Simulation summary

## orthorhombic Ba2MgIr4Ge4 (Cmcm, No. 63), at the r2SCAN equilibrium geometry, lattice constants ordered b < a < c
LAK results
mean Fermi velocity: 3.39 ×10⁵ m/s

## orthorhombic ReCoB (Pnma, No. 62), at the r2SCAN equilibrium geometry, lattice constants ordered b < a < c
LAK results
mean Fermi velocity: 2.47 ×10⁵ m/s